| compound | case | theory | remark | result |
|---|---|---|---|---|
| the gas-phase reaction CH3C(O)OH + Si(NH2)4 → NH3 + Si(NH2)3(OC(O)(CH3)) | second reactant: a molecular model of an amino group; surface modeled: silicon nitride | transition-state theory with Eckart tunneling on PW6B95-D3(BJ)//ωB97X-D3(BJ) | not checked against measurements; overstated, as the saddle lies below the reactants | log10 of the rate constant in cm³ molecule⁻¹ s⁻¹ (100 °C, high-pressure limit) -13.1; log10 of the rate constant in cm³ molecule⁻¹ s⁻¹ (200 °C, high-pressure limit) -13.5; log10 of the rate constant in cm³ molecule⁻¹ s⁻¹ (300 °C, high-pressure limit) -13.7; log10 of the rate constant in cm³ molecule⁻¹ s⁻¹ (400 °C, high-pressure limit) -13.9 |
| bimolecular oxidative-addition reaction between IrCl(CO)3(g) and Si2H6(g) producing Ir(SiH3)2Cl(CO)3(g) | - | transition-state theory with Eckart tunneling on r2SCAN-D4//ωB97X-D3(BJ) | the same calculation in ωB97M-V missed its lab check on rates; may be far slower at low pressure | log10 of the rate constant in cm³ molecule⁻¹ s⁻¹ (100 °C, high-pressure limit) -20.1; log10 of the rate constant in cm³ molecule⁻¹ s⁻¹ (200 °C, high-pressure limit) -19.0; log10 of the rate constant in cm³ molecule⁻¹ s⁻¹ (300 °C, high-pressure limit) -18.2; log10 of the rate constant in cm³ molecule⁻¹ s⁻¹ (400 °C, high-pressure limit) -17.6 |
| gas-phase reaction SiCl(CH3)3 + Si(OH)(NH2)3 → Si(CH3)3(OSi(NH2)3) + HCl | second reactant: a molecular model of a silanol on nitride; surface modeled: silicon nitride | transition-state theory with Eckart tunneling on ωB97M-V//ωB97X-D3(BJ) | not checked against measurements | log10 of the rate constant in cm³ molecule⁻¹ s⁻¹ (100 °C, high-pressure limit) -28.3; log10 of the rate constant in cm³ molecule⁻¹ s⁻¹ (200 °C, high-pressure limit) -25.7; log10 of the rate constant in cm³ molecule⁻¹ s⁻¹ (300 °C, high-pressure limit) -24.0; log10 of the rate constant in cm³ molecule⁻¹ s⁻¹ (400 °C, high-pressure limit) -22.7 |
| gas-phase oxidative addition Ru(C2H5)Cp(CO) + HCl → RuH(C2H5)CpCl(CO) | - | transition-state theory with Eckart tunneling on PW6B95-D3(BJ)//ωB97X-D3(BJ) | the same calculation in ωB97M-V missed its lab check on rates; may be far slower at low pressure | log10 of the rate constant in cm³ molecule⁻¹ s⁻¹ (100 °C, high-pressure limit) -17.1; log10 of the rate constant in cm³ molecule⁻¹ s⁻¹ (200 °C, high-pressure limit) -16.1; log10 of the rate constant in cm³ molecule⁻¹ s⁻¹ (300 °C, high-pressure limit) -15.4; log10 of the rate constant in cm³ molecule⁻¹ s⁻¹ (400 °C, high-pressure limit) -14.9 |
| the gas-phase oxidative addition Pt(CH3)2(cod) + NH3 → PtH(CH3)2(NH2)(cod) | cod: 1,5-cyclooctadiene | transition-state theory with Eckart tunneling on PBE0-D3(BJ)//ωB97X-D3(BJ) | the same calculation in ωB97M-V missed its lab check on rates; may be far slower at low pressure | log10 of the rate constant in cm³ molecule⁻¹ s⁻¹ (100 °C, high-pressure limit) -41.9; log10 of the rate constant in cm³ molecule⁻¹ s⁻¹ (200 °C, high-pressure limit) -35.9; log10 of the rate constant in cm³ molecule⁻¹ s⁻¹ (300 °C, high-pressure limit) -32.0; log10 of the rate constant in cm³ molecule⁻¹ s⁻¹ (400 °C, high-pressure limit) -29.2 |
| the gas-phase protolysis TiCl4 + (CH3)2NNH2 → Ti(CH3N(CH3)NH)Cl3 + HCl | - | transition-state theory with Eckart tunneling on r2SCAN-D4//ωB97X-D3(BJ) | the same calculation in ωB97M-V missed its lab check on rates | log10 of the rate constant in cm³ molecule⁻¹ s⁻¹ (100 °C, high-pressure limit) -15.5; log10 of the rate constant in cm³ molecule⁻¹ s⁻¹ (200 °C, high-pressure limit) -15.4; log10 of the rate constant in cm³ molecule⁻¹ s⁻¹ (300 °C, high-pressure limit) -15.3; log10 of the rate constant in cm³ molecule⁻¹ s⁻¹ (400 °C, high-pressure limit) -15.1 |
| gas-phase reaction Mo(MeCp)(CO)(NO) + Si(NH2)4 → MoH(NHSi(NH2)3)(MeCp)(CO)(NO) | second reactant: a molecular model of an amino group; surface modeled: silicon nitride | transition-state theory with Eckart tunneling on ωB97M-V//ωB97X-D3(BJ) | not checked against measurements; the pair may be trapped as a complex | log10 of the rate constant in cm³ molecule⁻¹ s⁻¹ (100 °C, high-pressure limit) -15.3; log10 of the rate constant in cm³ molecule⁻¹ s⁻¹ (200 °C, high-pressure limit) -15.3; log10 of the rate constant in cm³ molecule⁻¹ s⁻¹ (300 °C, high-pressure limit) -15.2; log10 of the rate constant in cm³ molecule⁻¹ s⁻¹ (400 °C, high-pressure limit) -15.2 |
| gas-phase protolysis CoCp2 + HCOOH → Co(HCOO)Cp + CpH | - | transition-state theory with Eckart tunneling on PW6B95-D3(BJ)//ωB97X-D3(BJ) | the same calculation in ωB97M-V missed its lab check on rates; part of the path wasn't followed, so the barrier may be higher; needs a change of spin, so may be far slower | log10 of the rate constant in cm³ molecule⁻¹ s⁻¹ (100 °C, quartet path, high-pressure limit) -21.5; log10 of the rate constant in cm³ molecule⁻¹ s⁻¹ (200 °C, quartet path, high-pressure limit) -19.8; log10 of the rate constant in cm³ molecule⁻¹ s⁻¹ (300 °C, quartet path, high-pressure limit) -18.6; log10 of the rate constant in cm³ molecule⁻¹ s⁻¹ (400 °C, quartet path, high-pressure limit) -17.7 |